DFT results

Formula  System  Method  Remark  Solute segregation energy, referenced to a substitutional site in bulk MoSi$_2$ (negative values favour segregation) [eV]
Co_Si at the (112)[1-10] symmetric tilt grain boundary in C11b MoSi$_2$  substituting on the most compressed Si site, one solute atom per 0.82 nm²  r2SCAN  not checked against measurements  -0.39